TiVGe (space group I4/mmm)
functional: optB88-vdW
electronic density of states near the Fermi level (within about 0.2 eV): 0.611 states/eV per atom

(0 1 0) Ca3Pd2Sn3 surface (space group C2/m), 4.6 Å film
functional: AM05
remark: doubtful
electronic density of states near the Fermi level (within about 0.2 eV): 0.393 states/eV per atom